First-principles data

DFT (r2SCAN) predicts that a neutral barium-site vacancy (next to 2 Br, 2 Sb and 2 Se) in Ba4BrSbSe2 (I4/mmm) (pure-element reservoirs, 32-atom supercell) (remark: doubtful: it includes the strain energy of another functional's geometry) has a ΔEf of 4.29 eV.

DFT (LDA) gives neutral xenon at an interstitial site in O6SbTeTl (P312) (pure-element reservoirs, 27-atom supercell) (remark: doubtful: it includes the strain energy of another functional's geometry) a ΔEf of 1.81 eV.

DFT (r2SCAN) predicts that a neutral phosphorus-site vacancy (site 1 of 4) in Al6As3InP4 (R3m) (pure-element reservoirs, 42-atom supercell) has a ΔEf of 4.66 eV.

DFT (r2SCAN) gives a neutral Al-on-Ga antisite (site 2 of 3) in Ga3Al3PSb5 (Pmm2) (24-atom cell, from the pure elements) a ΔEf of -0.26 eV.

hybrid DFT (HSE06) predicts that a neutral Cu interstitial in Ca4Cu3Zn (Pmm2) (32-atom cell, from the pure elements) (remark: doubtful: it includes the strain energy of another functional's geometry) has a ΔEf of 0.83 eV.

PET-OMat-S (machine-learned potential) predicts that neutral carbon at an interstitial site in FeNi3 (Cm) (32-atom cell, Ni-rich growth conditions) has a ΔEf of 0.90 eV.

r2SCAN-L predicts that a neutral selenium-site vacancy in LaSeSrTe (R3m) (pure-element reservoirs, 28-atom supercell) (remark: doubtful: it includes the strain energy of another functional's geometry) has a ΔEf of 4.87 eV.

LAK gives a neutral selenium antisite on the sulfur site (site 2 of 2) in Pb7S3Se4 (C2/m) (pure-element reservoirs, 28-atom supercell) (remark: doubtful: it includes the strain energy of another functional's geometry) a ΔEf of 0.27 eV.

DFT (PBEsol) predicts that a neutral antimony antisite on the indium site in Al3InP2Sb2 (P3m1) (pure-element reservoirs, 32-atom supercell) has a ΔEf of 1.79 eV.

DFT (PBEsol) gives a neutral yttrium-site vacancy (next to 5 Co and 2 Zn) in Co3Y4Zn (Pmm2) (pure-element reservoirs, 32-atom supercell) (remark: doubtful: it relaxed to a cell whose proportions differ from the given one's by over 8%) a ΔEf of 3.01 eV.

rev-vdW-DF2 predicts that a neutral Li interstitial in Al6PAs3Sb2 (Pm) (24-atom cell, from the pure elements) (remark: doubtful: it includes the strain energy of another functional's geometry) has a ΔEf of 0.47 eV.

DFT (r2SCAN) gives a neutral phosphorus-site vacancy (next to 4 Al) in Al2InN2P (Cm) (pure-element reservoirs, 36-atom supercell) a ΔEf of 3.43 eV.